Within r2SCAN on HSE06 geometries, a Se–vacancy defect pair (Se_As–V_Ga) in ZB GaAs (charge 0, spin 1, about Cs symmetry, nucleus: Se with 3 Ga at 2.47 to 2.48 Å, part of the defect, 3.89 Å from the atom with the most spin) (remark: the ground state is unsure; rough, as it's sensitive to the k-mesh; the isotropic part lacks core polarization; in a test radical the isotropic part was over 25% off the all-electron value) is found to have an isotropic part of the ⁷⁷Se hyperfine interaction of 3.71 MHz and an anisotropic ⁷⁷Se hyperfine coupling constant b (A∥ = a + 2b) of 2.33 MHz. Within PBEsol on HSE06 geometries, Se on P's site next to a vacancy of In in zinc-blende InP (F-43m) (charge -1, spin 1/2, about Cs symmetry, nucleus: Se with 3 In at 2.64 to 2.66 Å, part of the defect, 4.17 Å from the atom with the most spin) (remark: the isotropic part lacks core polarization; in a test radical the isotropic part was over 25% off the all-electron value) is found to have an isotropic part of the ⁷⁷Se hyperfine interaction of -3.49 MHz and an anisotropic ⁷⁷Se hyperfine coupling constant b (A∥ = a + 2b) of 1.83 MHz.